* VNb7La8O32 [No. 3]: r2SCAN+rVV10 highest AO figure of merit for longitudinal acoustic waves 6.70 10⁻¹⁵ s³/kg, Brillouin figure (n⁷p²/ρv)_max 237.3 10⁻⁹ m² s/kg, orientation-averaged dn/dp 7.15 10⁻³ per GPa, maximum stress-optic coefficient 13.74 per TPa